Computed values

## bare W(110), reaction Mo(CO)6 → Mo(CO)5* + CO* at a full inhibitor layer of butanal (bound by butanal → C4H7O* + ½ H2; 4.0 per nm²), 1.48 nm² cell
rev-vdW-DF2//r2SCAN+rVV10 results
remark: not checked against measurements; the inhibitors move aside, over an unknown barrier
adsorbed-product state energy with respect to the isolated reactants: -0.24 eV

## clean TiN(100) surface, reacted HF (split into F (on Ti) and H (on Ti)), coverage 0.86 × 10¹⁴ cm⁻²
r2SCAN on r2SCAN+rVV10 geometries results
remark: other products may be lower
work function Φ of the adsorbate/substrate system: 3.74 eV